- tetragonal Sr₂NiH₅ (I4mm, tetragonal): DFT-PBEsol DOS near EF (about ±0.4 eV) 0.241 states/eV per atom
- cubic LiZrPtGa (F-43m, cubic): WC (remark: doubtful: it includes the strain energy of another functional's geometry) formation energy per atom -0.85 eV atom⁻¹
- rhombohedral ordered Sn₀.₃₇₅Ge₀.₃₇₅Si₀.₂₅ (R3m, rhombohedral), neutral point defect V_Sn (next to 1 Ge and 3 Sn), 32-atom cell, from the pure elements: DFT-HSE06 (remark: doubtful: it includes the strain energy of another functional's geometry) formation energy E_f 0.74 eV
- rhombohedral ZrSe₂ (zirconium diselenide) (R-3m, rhombohedral), two-dimensional (2D) nanosheet, 4 layers: TASK (remark: doubtful) me* 0.41 m_e